First-principles data

- RhNi₂Sc (space group P4/mmm): DFT (r2SCAN) average volume per atom 13.3 A^3/atom